Pb on the Ti site (PbTi) in CaF5Ti (C2/c) (with 16.7% lead) was studied in HISS, where its calculated HOMO-LUMO gap equals 2.984 eV, its total magnetic moment per cell equals 4 μB and its largest atomic spin magnetic moment equals 0.774 μB.
MnSnTe4Tl2 (I-42m) was studied in PBEsol+DMFT (remark: not the ground state), where its max. long-lived d moment (PM state) equals 4.800 μB and its maximum instantaneous local moment of a d shell equals 4.822 μB.
Co3W (I4/mmm) was studied in PBEsol, where its a equals 3.550 Å, its cell length c equals 14.23 Å, its density equals 13.36 g/cm³, its nearest-neighbor distance averaged over all atoms equals 2.485 Å and its minimum atomic pair distance r_min equals 2.479 Å.
A (110) slab of CdSb2Si (I-42d) (film 9.0 angstroms in thickness) was studied in r2SCAN, where its ionization potential equals 4.9 eV.
CuH2Rb (Fd-3m) was studied in HSE06, where its enthalpy of formation equals -0.1 eV per atom.
Within r2SCAN+D3(BJ), a neutral interstitial O atom (O_i) in AlBNP (R3m) (64-atom host supercell, chemical potentials taken from the elemental phases) is found to have a formation enthalpy of -2.2 eV.
Within HSE12s, a (010) slab of AlAsGaSb (Pmc21) (film 7.2 angstroms in thickness) is found to have a calculated smallest direct gap of 1.073 eV.
Within r2SCAN, AgCr4Te8Zn (F-43m) is found to have a cell volume per atom of 27 Å^3/atom.
Within SCAN+rVV10, Ca2HfSb4Zr (P2/m) is found to have an average DOS within approximately ±0.4 eV of the Fermi level of 0.230 states/eV per atom.
A (10-10) slab of PoY (Fm-3m) (film 6.3 angstroms in thickness) was studied in r2SCAN, where its nearest-neighbor distance averaged over all atoms equals 3.068 Å, its vertical distance between the film's topmost and bottommost nuclei equals 5.155 Å and its minimum atomic pair distance r_min equals 2.938 Å.
NiSn2 (Pnma) was studied in r2SCAN+rVV10, where its enthalpy of formation equals -0.1 eV per atom.
Within r2SCAN, Br on the O site (BrO) (6-fold site) in Cu2O3Sr (Pmmn) (1/24 substitution) is found to have a substitutional energy of 3.6 eV.
A (11-20) slab of AsBaGe (P-6m2) (film 4.6 angstroms in thickness) was studied in HSE06 (remark: doubtful), where its electron work function equals 3.0 eV.
A (100) slab of LiSSb (P21/m) (film 8.8 angstroms in thickness) was studied in HSEsol, where its EA equals 3.9 eV.
Within LDA, a (100) slab of Bi2In3Sr2 (C2/m) (film 11.2 angstroms in thickness) is found to have a γ_surf of 0.5 J/m^2.
Cd substituting for Zn in Cu6Zn (R-3) (1 in 4) was studied in HSE06, where its substitutional energy equals 0.5 eV.
Within HSE06, a (10-10)-oriented film of CoPt (thickness t ≈ 9 Å) is found to have a net magnetic moment μ of 1.2 μB per atom.
Within LDA, Cr5V3 (Im-3m) is found to have an average DOS within approximately ±0.4 eV of the Fermi level of 0.782 states/eV per atom.
Ag on the Zn site (AgZn) in Al2GeN4Zn (I-42m) (1/5 substitution) was studied in HSE06, where its calculated widest DOS gap near the Fermi level E_F equals 2.498 eV, its calculated HOMO-LUMO gap equals 0.770 eV, its total magnetic moment per cell equals 1 μB and its largest atomic spin magnetic moment equals 0.286 μB.
Ga substituting for In (8-fold site) in La3Zn8In3 (C2/m) (1 in 6) was studied in LDA (remark: doubtful: it includes the strain energy of another functional's geometry), where its substitutional energy equals 0.0 eV.
Within PBEsol, O5RbSr2Ta (Immm) is found to have a softest optical mode frequency at q = 0 (negative if unstable) of 71.02 cm-1.
Within HSE06, Ag3Mg2Sc3 (P-1) is found to have an average DOS within approximately ±0.4 eV of the Fermi level of 0.546 states/eV per atom.
Within r2SCAN, Ru2SiGe (P21) is found to have an enthalpy of mixing ΔH_mix from the P213 end members RuSi and RuGe of 14.67 meV per atom.
A neutral Sc monovacancy (VSc) (site 1 of 2) in In3N7Sc4 (Immm) (28-atom host supercell, chemical potentials taken from the elemental phases) was studied in r2SCAN+rVV10, where its formation enthalpy equals 10.2 eV.
A (0001) film of Sc4Co2Au (about 14 Å thick (on the ordered crystal's own axes), with Ti for the outermost Sc) was studied in PBEsol (remark: doubtful), where its net magnetic moment μ equals 0.1 μB per atom.
A (101) slab of ordered LaGa0.8Al0.2 (P4/mmm) (film 10.9 angstroms in thickness) was studied in HSE06, where its calculated E_gap equals 0.0 eV.
A (100) slab of AuPd4Sn (C2/m) (film 8.4 angstroms in thickness) was studied in r2SCAN+SOC, where its electron work function equals 4.5 eV.
A (111) slab of L12 NbRh3 (film 4.4 angstroms in thickness) was studied in SevenNet-l3i5 (machine-learned potential), where its γ_surf equals 1.5 J/m^2.
The (100) surface of Ru2NiCuAl4 (I4mm) (6.0 Å film) was studied in r2SCAN, where its γ_surf equals 2.1 J/m^2.
NbTa4W (P4/mmm) was studied in PBEsol, where its calculated E_gap equals 0.0 eV.
Within HSE06, a (100) slab of GeO8SrV2 (C2/m) (film 4.2 angstroms in thickness) is found to have a nearest-neighbor distance averaged over all atoms of 1.756 Å, a vertical distance between the film's topmost and bottommost nuclei of 2.819 Å and a minimum atomic pair distance r_min of 1.604 Å.
Within PBEsol, BaMoO4 (P21/m) is found to have an orientationally averaged effective hole mass (harmonic average) of 3.202 mₑ, an arithmetic mean of the Voigt and Reuss shear moduli of 15.21 GPa, a Hill-averaged Young's modulus of 40.35 GPa, a Poisson's ratio (Voigt–Reuss–Hill average) of 0.327 and a longitudinal acoustic velocity (polycrystalline average) of 3.483 km s⁻¹.